First-principles data

Compound	Space group	Case	Functional	Remark	Result	expt.
PdNiGe2	P21/m	-	DFT-PBE	-	volume 15.3 Å³/atom	-
Pb2HfZrO6	P4/mmm	-	DFT-PBE	-	computed smallest direct gap 2.461 eV	-
smithsonite (ZnCO₃)	R-3c	-2% biaxial strain in the (10-10) plane	DFT-PBE	-	energy relative to the unstrained cell 5.231 meV/atom	-
K₂PO₃F	Pnma	+1.2% uniaxial strain along [100]	DFT-PBEsol	-	computed band gap 4.55 eV	-
MgTiO₃	I4/mcm	at 2 GPa	DFT-PBE	-	change in volume -1.114 %	-
WSe₂	-	2D sheet	DFT-r2SCAN	-	electron affinity 3.69 eV	-
TaSiC₂	R3m	-	DFT-r2SCAN	-	density of states within about 0.2 eV of the Fermi level 0.361 states/eV per atom; mean Fermi velocity 3.793 10⁵ m/s	-
GdIrRh₂Ge₂	Imma	-	PBE+U	-	volume 17.3 Å³/atom	-
SbVSe₄	P-6m2	+2% biaxial strain in the (0001) plane, other dimensions held	PBE+D3(BJ)	-	net moment 0.16 μB/atom	-
CdZn₃S₂Te₂	P-4m2	-0.8% biaxial strain in the (001) plane	Stillinger-Weber (force field)	-	volume 24.9 Å³/atom	-
Se	Pm-3m	-	DFT-HSE06	-	computed band gap 0.00 eV	Se (hexagonal, P3121): band gap = 1.74 eV (300 K)
In₃Ga₄AlSe₈	P3m1	+2% uniaxial strain along [1-100]	PBE+D3(BJ)	-	mean transverse strain -0.488 %	-
SnSi3O8	C2	-	DFT-PBEsol	-	mean electron mass 0.75 m_e	-
ordered Hf₀.₅Zr₀.₅O₂	P-4m2	-	DFT-PBE	-	energy of formation -3.47 eV/atom	-
NaBa3N	P63/mmc	-3% biaxial strain in the (10-10) plane, other dimensions held	DFT-PBEsol	-	density of states within about 0.2 eV of the Fermi level 0.739 states/eV per atom; energy relative to the unstrained cell 8.239 meV/atom; mean in-plane stress, positive in tension -1.062 GPa	-
BN	-	2D sheet	GFN1-xTB (tight binding)	without LO-TO splitting	top optical phonon 1254 cm-1	-